crystal	system	theory	shortest F–Ru bond length between adsorbate and surface [angstrom]
atomic F coadsorbed with 3.9 preadsorbed CN per nm² on Ru(0001)	slab area 1.02 × 10⁻¹⁴ cm² per cell	rev-vdW-DF2	1.93